Simulation summary

Within N12, C12H12Br4CuN2 [P-1] (at 2 GPa) is found to have a mean density of states in a window of roughly ±0.4 eV centred on EF of 0.082 states/eV per atom.